formula & symmetry & functional & shear modulus [GPa] & Young modulus [GPa] & Poisson's ratio & theoretical density [g cm⁻³] & bulk modulus (K) [GPa] & A$_U$ \\
\hline
Mg$_6$CuIn & I4/mmm, no. 139 & r²SCAN & 17.4 & 46.3 & 0.33 & 3.25 & 46.2 & 4.1 \\
TmSnGe & Cmcm, no. 63 & r²SCAN & 46.5 & 115 & 0.24 & 8.73 & 71.6 & 0.58 \\